Calculated properties

When the (001) facet of PbF2 (lead fluoride) in P212121, no. 19 (4.0 Å film) is calculated with HSEsol, the ionization potential (IP) is 7.48 eV.
When Co substituting for Ru (next to 3 Pt and 9 Ru) in Ru2RhPt in P3m1 (6.25% Co) is calculated with DFT-PBEsol, the a is 2.698 Å, the lattice parameter c is 17.43 Å, the mean distance between the dopant and its 12 nearest neighbours is 2.664 Å and the change in cell volume per atom is -0.643 %.
We ran DFT (r2SCAN) on Li2AsPSe4 in Cm, no. 8 and found that its energy of mixing ΔE_mix (reference states: LiAsSe2 and LiPSe2, both in space group C2/m) is 3.039 meV/atom.
We ran PET-OMat-S (machine-learned potential) on Cu6GaSn in P-6m2, no. 187 and found that its elastic constant C44 is 49.37 GPa, its polycrystalline Poisson's ratio ν (Hill average) is 0.341, its polycrystalline longitudinal elastic wave velocity vl is 4.371 km s⁻¹, its S-wave velocity of the polycrystalline material is 2.147 km s⁻¹ and its Debye temperature from elastic constants is 301.2 K.